Computed values

crystal & symmetry & functional & remark & magnetic moment per atom [μB/atom] \\
\hline
VFe₂Rh & I4/mmm & PBEsol & doubtful & 0.5 \\
MoPbO2 & C2/m & HSE12s & - & 0.0 \\
Ba₂RuBO₆ & Fm3̄m & rSCAN & not the ground state & 0.3 \\
RuCo₅ & Cmmm & r2SCAN & - & 1.8 \\